First-principles data

Formula; Symmetry; Theory; Result
CaBe2Ge2-type LaNi₂As₂(112) slab; -; the study of adsorption in HSE06+D4 (starting from r2SCAN's structures); "COOH adsorption energy (HSE06+D4) -1.97 eV; adsorption energy of COOH relative to that of HCOO at the HSE06-D4 level 0.69 eV; HCOO adsorption energy (HSE06+D4) -2.66 eV"
LaIrSi; P2₁3; r2SCAN; "D_calc 9.05 g/cm³; energy relative to competing phases -68 meV/atom; cohesion energy 6.34 eV per atom; total DOS at the Fermi energy 0.31 per eV per atom"